Computed values

Mg2Ir2Al (space group Immm) | PBEsol | E_form: -0.47 eV/atom
Hf2ZrTiTe8 (space group C2/m, monoclinic), sheet, 1L | PET-OMat-S (machine-learned potential) (remark: doubtful: it includes the strain energy of another functional's geometry) | E_form: -0.81 eV/atom
Mg2SeTe (space group P3m1, trigonal) | LDA (remark: doubtful: it includes the strain energy of another functional's geometry) | E_form: -0.97 eV/atom
La6CN2O3 (space group C2/m, monoclinic) | r²SCAN | E_form: -2.15 eV/atom
SrRuRhSi2 (space group I-4m2) | LDA (remark: doubtful: it includes the strain energy of another functional's geometry) | E_form: -0.86 eV/atom
ZrBi (space group P4/nmm, tetragonal) | HSE06 (remark: doubtful: it includes the strain energy of another functional's geometry) | E_form: -0.45 eV/atom
In5PAs2Sb2 (space group Imm2) | PBEsol | E_form: -0.13 eV/atom
PbSnS2 (space group P21/c, monoclinic), sheet, 1L | LDA (remark: doubtful: it includes the strain energy of another functional's geometry) | E_form: -0.42 eV/atom
MgHf5N6 (space group C2/m, monoclinic) | PET-OMAD-S (machine-learned potential) | E_form: -1.84 eV/atom
MgSc3Au2 (space group P4/mmm) | HSE06 (remark: doubtful: it includes the strain energy of another functional's geometry) | E_form: -0.59 eV/atom
YbCuBi (space group P63mc, hexagonal) | PBEsol | E_form: -0.48 eV/atom
Nb3MoCu2Al6 (space group P3m1) | HSE06 (remark: doubtful: it includes the strain energy of another functional's geometry) | E_form: -0.43 eV/atom
Cs2YbBr4 (space group I4/mmm, tetragonal) | PBEsol | E_form: -2.11 eV/atom
V2MoWO10 (space group P-4, tetragonal) | r²SCAN (remark: doubtful: it includes the strain energy of another functional's geometry) | E_form: -2.37 eV/atom
Zr6Ga2P (space group P-62m) | HSE06 | E_form: -0.80 eV/atom
Cd2BiSbO6 (space group R3) | r²SCAN | E_form: -1.39 eV/atom